Simulation summary

Formula & Method & Remark & Result \\
\hline
orthorhombic Rh2O3(100) with a C15 ZrW2(100) overlayer & r²SCAN+rVV10 with HSE06 band edges & this method failed a lab check: a barrier's change between two metals on one substrate & barrier height Φ_Bn 0.932 eV; barrier height Φ_Bp 1.63 eV \\
orthorhombic InBr(010) with a fcc Rh(111) overlayer, fit 2 & r²SCAN+rVV10 with HSE06 band edges & this method failed a lab check: a barrier's change between two metals on one substrate & barrier height Φ_Bn 0.569 eV; barrier height Φ_Bp 0.737 eV \\
hexagonal KSnAs(10-10) with a bcc Na(100) overlayer & r²SCAN+rVV10 with HSE06 band edges & this method failed a lab check: a barrier's change between two metals on one substrate & barrier height Φ_Bn 0.720 eV; barrier height Φ_Bp 0.141 eV \\
C2/m Ni3Sn4(001) on P4/nmm ThOS(001) & r²SCAN+rVV10 with HSE06 band edges & this method failed a lab check: a barrier's change between two metals on one substrate & barrier height Φ_Bn -0.143 eV; barrier height Φ_Bp 1.99 eV \\
Pm-3m LaCd(111) on R-3c Ga2O3(01-12) & r²SCAN+rVV10 with HSE06 band edges & this method failed a lab check: a barrier's change between two metals on one substrate & barrier height Φ_Bn 0.158 eV; barrier height Φ_Bp 4.48 eV \\
orthorhombic Ca3GeO(121) with a cubic Ca(110) overlayer & r²SCAN+rVV10 with HSE06 band edges & this method failed a lab check: a barrier's change between two metals on one substrate & barrier height Φ_Bn 0.364 eV; barrier height Φ_Bp 0.245 eV \\
corundum-type Mg4Nb2O9(0001) with a C49 ZrSi2(010) overlayer & r²SCAN+rVV10 with HSE06 band edges & this method failed a lab check: a barrier's change between two metals on one substrate & barrier height Φ_Bn 0.584 eV; barrier height Φ_Bp 4.66 eV \\
tetragonal BaO2(110) with an orthorhombic Cu2SnTe3(010) overlayer, fit 3 & r²SCAN+rVV10 with HSE06 band edges & this method failed a lab check: a barrier's change between two metals on one substrate & barrier height Φ_Bn 2.08 eV; barrier height Φ_Bp 1.78 eV \\
Tl(0001) on SiO2(100) (rutile structure) & r²SCAN+rVV10 with HSE06 band edges & - & barrier height Φ_Bn 1.89 eV \\
tetragonal BaSrTi2O6(110) [perovskite (100)] with a CsCl-type SmRh(100) overlayer & r²SCAN+rVV10 with HSE06 band edges & this method failed a lab check: a barrier's change between two metals on one substrate; 4f levels left out & barrier height Φ_Bn 0.0958 eV; barrier height Φ_Bp 3.21 eV \\
monoclinic Bi2In4S9(101) with a fcc Au(110) overlayer, fit 3 & r²SCAN+rVV10 with HSE06 band edges & this method failed a lab check: a barrier's change between two metals on one substrate & barrier height Φ_Bn 0.651 eV; barrier height Φ_Bp 1.65 eV \\
cubic LaAlO3(110) with a bcc Nb(110) overlayer & r²SCAN+rVV10 with HSE06 band edges & this method failed a lab check: a barrier's change between two metals on one substrate & barrier height Φ_Bn 0.575 eV; barrier height Φ_Bp 4.29 eV \\
rhombohedral KSmS2(0001) with a fcc Au(110) overlayer, fit 3 & r²SCAN+rVV10 with HSE06 band edges & this method failed a lab check: a barrier's change between two metals on one substrate; 4f levels left out & barrier height Φ_Bn 2.82 eV; barrier height Φ_Bp 0.270 eV \\
antifluorite Mg2Si(111) with a δ-NbN(100) overlayer & r²SCAN+rVV10 with HSE06 band edges & this method failed a lab check: a barrier's change between two metals on one substrate & barrier height Φ_Bn -0.0264 eV; barrier height Φ_Bp 0.564 eV \\
rhombohedral SrCN2(01-12) with a tetragonal TaTe4(110) overlayer, fit 2 & r²SCAN+rVV10 with HSE06 band edges & this method failed a lab check: a barrier's change between two metals on one substrate & barrier height Φ_Bn 3.39 eV; barrier height Φ_Bp 1.02 eV \\
cubic InP(100) with a cubic BaNbO3(100) overlayer, fit 2 & r²SCAN+rVV10 with HSE06 band edges & this method failed a lab check: a barrier's change between two metals on one substrate & barrier height Φ_Bn 0.0787 eV; barrier height Φ_Bp 1.30 eV \\
α-ThSiO4(110) with a hexagonal Zr(10-10) overlayer & r²SCAN+rVV10 with HSE06 band edges & this method failed a lab check: a barrier's change between two metals on one substrate & barrier height Φ_Bn 1.78 eV; barrier height Φ_Bp 5.03 eV \\
trigonal Li2ZrF6(10-11) with a trigonal PtSe2(0001) overlayer & r²SCAN+rVV10 with HSE06 band edges & this method failed a lab check: a barrier's change between two metals on one substrate & barrier height Φ_Bn 2.22 eV; barrier height Φ_Bp 6.77 eV \\
δ-ZnCl2(010) with an orthorhombic V2B3(010) overlayer & r²SCAN+rVV10 with HSE06 band edges & this method failed a lab check: a barrier's change between two metals on one substrate & barrier height Φ_Bn 1.47 eV; barrier height Φ_Bp 4.10 eV \\
trigonal Si3N4(10-10) with an orthorhombic PtGe(001) overlayer & r²SCAN+rVV10 with HSE06 band edges & this method failed a lab check: a barrier's change between two metals on one substrate & barrier height Φ_Bn 4.15 eV; barrier height Φ_Bp 1.99 eV \\
zircon-type YVO4(100) with an A15 Nb3Au(111) overlayer & r²SCAN+rVV10 with HSE06 band edges & this method failed a lab check: a barrier's change between two metals on one substrate & barrier height Φ_Bn 0.374 eV; barrier height Φ_Bp 4.08 eV \\
tetragonal BaCu2O2(100) with a fcc Au(111) overlayer & r²SCAN+rVV10 with HSE06 band edges & this method failed a lab check: a barrier's change between two metals on one substrate & barrier height Φ_Bn 1.77 eV; barrier height Φ_Bp 0.812 eV \\
cubic SrZrO3(100) with a B2 ErMg(100) overlayer & r²SCAN+rVV10 with HSE06 band edges & this method failed a lab check: a barrier's change between two metals on one substrate; 4f levels left out & barrier height Φ_Bn 0.502 eV; barrier height Φ_Bp 4.35 eV \\
CuPd(110)/Sr-terminated SrHfO3(101) & r²SCAN+rVV10 with HSE06 band edges & - & barrier height Φ_Bn 3.22 eV \\